DFT results

| Crystal | Space group | Case | Theory | Remark | Result |
|---|---|---|---|---|---|
| hexagonal Zn3SeTe2 | P63mc | (10-10) surface, slab thickness = 3.6 Å | HSE06 | - | γ_surf 0.20 J/m^2 |
| tetragonal CuLi2AsS4 | I-42m | O_S center, 1 out of 20 | HSE06 | doubtful: a label or description may not fit the structure that was computed | ⟨d⟩ from the doped site to its 4 NNs 2.154 Å |
| rhombohedral Sc2SiTe | R-3m | - | r2SCAN | - | a 3.993 Å; c 20.13 Å; mass per unit volume 4.402 g/cm^3; avg. NN distance rNN 2.790 Å; shortest interatomic distance d_min 2.723 Å |
| RuPd8 | I4/mmm | - | PET-OMat-S (machine-learned potential) | - | average volume per atom 15.1 Å^3/atom |
| orthorhombic InTi | Pmma | (001) surface, slab thickness = 10.2 Å | HSEsol | doubtful: it includes the strain energy of another functional's geometry | γ_surf 1.41 J/m^2 |
| rhombohedral NiTaSi | R-3m | (10-11) surface, slab thickness = 13.2 Å | PBEsol | - | vacuum work function 4.81 eV |
| monoclinic Sn4Pb4Se2TeS5 | Pm | - | PET-OMat-S (machine-learned potential) | - | shear modulus (VRH average) 13.94 GPa; Young's modulus (Voigt–Reuss–Hill average) 35.29 GPa; highest phonon frequency at q = 0 for the cell used in the calculation 214.3 cm-1; energy relative to the composition-weighted average of Pb2Sn2SeTe3 and Pb2Sn2SeS3 in their R3m forms 10.68 meV atom⁻¹; Poisson's ratio νH in the Hill approximation 0.266; longitudinal sound speed in the polycrystalline material 2.603 km/s |
| rhombohedral GaCdAsS | R3m | (11-20) surface, slab thickness = 4.0 Å | HSE06 | - | calculated lowest direct bandgap 3.019 eV |
| monoclinic Ga3In3N4As2 | Cm | neutral V_In center (next to 3 N), 36-atom supercell, elemental reference states | PBEsol | - | formation energy 2.76 eV |
| Nb2W2Ge3Si5 | Pmm2 | - | vdW-DF-cx | - | density of electronic states g(E) within roughly 0.4 eV on either side of the Fermi level 0.274 states/eV per atom |
| rhombohedral GaZr2C | R3m | (11-20) surface, slab thickness = 6.6 Å | HISS | doubtful: it includes the strain energy of another functional's geometry | γ_surf 2.08 J/m^2 |
| hexagonal AuPd3YB | P6/mmm | Hf_Y center (18-fold site), 1 out of 6 | HSE06 | doubtful: it includes the strain energy of another functional's geometry | substitutional energy 1.83 eV |
| trigonal Al5InAs3Sb3 | P3m1 | S_Sb center (site 3 of 3), 1 out of 9 | r2SCAN | - | substitutional energy -0.32 eV |
| Ir2Lu2O7 pyrochlore | - | P_O center (next to 4 Lu), 1 out of 28 | PBEsol | - | substitutional energy 8.77 eV |
| rhombohedral Y2CI2 | R-3m | - | HSE06+D3(BJ) | - | calculated max. energy gap near EF 1.175 eV; calculated electronic gap between occupied and empty levels 1.175 eV |
| rhombohedral TlCaSCl | R3m | 2D sheet, 2-layer | HSE06+BSE | - | exciton binding energy (lowest direct state) 0.474 eV |